DFT results

Crystal	System	Theory	Remark	Result
CH₃NH_ads → CH₂NH_ads + H_ads on aluminum-terminated NiAl(100)	-	harmonic transition-state theory on RPBE//rev-vdW-DF2	the barrier may be too low, as DFT didn't follow the whole path	log10 of the forward rate constant in s⁻¹ (200 °C) 1.6; log10 of the forward rate constant in s⁻¹ (300 °C) 3.6; log10 of the forward rate constant in s⁻¹ (400 °C) 5.0; log10 of the backward rate constant in s⁻¹ (300 °C, per site at unit coverages) 2.7
RhCl(PF₃)₂(a) → Rh(PF₃)₂(a) + Cl(a) on the Rh(100) facet	-	harmonic transition-state theory on optB88-vdW//rev-vdW-DF2	the same calculation in rev-vdW-DF2 missed its lab check on barriers; a bond is so stretched that an adsorbate may be little more than its pieces; it probably has a faster way to split	log10 of the forward rate constant in s⁻¹ (200 °C) 9.7; log10 of the forward rate constant in s⁻¹ (300 °C) 10.1; log10 of the forward rate constant in s⁻¹ (400 °C) 10.4
the reaction Ni(CH3CH(CH3)NC(CH3)NC(CH3)CH3)* → Ni* + CH3CH(CH3)NC(CH3)NC(CH3)CH3* on Al-terminated Ni2Al3(10-11)	-	harmonic transition-state theory on rev-vdW-DF2	this method missed its lab check on barriers; the barrier may be far too high, as the top wasn't joined to the reactant; no saddle, as the path falls straight to the products	log10 of the forward rate constant in s⁻¹ (200 °C) 9.3; log10 of the forward rate constant in s⁻¹ (300 °C) 9.8; log10 of the forward rate constant in s⁻¹ (400 °C) 10.1; log10 of the backward rate constant in s⁻¹ (300 °C, per site at unit coverages) 9.1
reaction RuHF₄* + H* → RuF₄* + H₂* on the Ru(0001) surface	-	harmonic transition-state theory on r2SCAN+rVV10//rev-vdW-DF2	the same calculation in rev-vdW-DF2 missed its lab check on barriers; the saddle has no imaginary mode on a rigid slab	log10 of the forward rate constant in s⁻¹ (200 °C, per site at unit coverages) 2.5; log10 of the forward rate constant in s⁻¹ (300 °C, per site at unit coverages) 4.5; log10 of the forward rate constant in s⁻¹ (400 °C, per site at unit coverages) 5.9; log10 of the backward rate constant in s⁻¹ (300 °C, per site at unit coverages) 6.1
reaction NiCp(NO)* → Ni(NO)* + (Cp)* on Ni/Si-terminated NiSi(010) (axes b < a < c)	-	harmonic transition-state theory on optB88-vdW//rev-vdW-DF2	the same calculation in rev-vdW-DF2 missed its lab check on barriers; no saddle, and the path may rise further	log10 of the forward rate constant in s⁻¹ (200 °C) 4.8; log10 of the forward rate constant in s⁻¹ (300 °C) 6.2; log10 of the forward rate constant in s⁻¹ (400 °C) 7.3; log10 of the backward rate constant in s⁻¹ (300 °C, per site at unit coverages) 4.8; log10 of the reaction probability per collision from the gas (300 °C) 0.0
reaction Ir(MeCp)(chd)* → Ir(MeCp)* + chd* on Ir(211) precovered with 1.6 (MeCp) per nm²	1.82 nm² cell, chd: 1,3-cyclohexadiene	harmonic transition-state theory on optB88-vdW//rev-vdW-DF2	the same calculation in rev-vdW-DF2 missed its lab check on clean surfaces' barriers; an adsorbate's ring lies on the surface, and has nearly left its metal; may be too fast, as any rise to the separated fragments isn't counted	log10 of the forward rate constant in s⁻¹ (200 °C) 1.4; log10 of the forward rate constant in s⁻¹ (300 °C) 3.6; log10 of the forward rate constant in s⁻¹ (400 °C) 5.1
reaction Mo(N(CH3)2)2* + H* → Mo(N(CH3)2)* + HN(CH3)2* on Mo/Si-terminated tetragonal MoSi2(110)	-	harmonic transition-state theory on RPBE//rev-vdW-DF2	the saddle is only one stage's, and another may be higher; DFT didn't follow the whole path	log10 of the forward rate constant in s⁻¹ (200 °C, per site at unit coverages) 0.3; log10 of the forward rate constant in s⁻¹ (300 °C, per site at unit coverages) 2.5; log10 of the forward rate constant in s⁻¹ (400 °C, per site at unit coverages) 4.1; log10 of the backward rate constant in s⁻¹ (300 °C, per site at unit coverages) 3.6
decomposition of surface-bound HCOOH to surface-bound CHOH and O on Mo(110) with 3.6 coadsorbed PF₃ per nm²	periodic surface cell of 1.12 square nanometres	harmonic transition-state theory on RPBE//rev-vdW-DF2	-	log10 of the forward rate constant in s⁻¹ (200 °C) 10.4; log10 of the forward rate constant in s⁻¹ (300 °C) 10.9; log10 of the forward rate constant in s⁻¹ (400 °C) 11.3; log10 of the backward rate constant in s⁻¹ (300 °C, per site at unit coverages) -2.8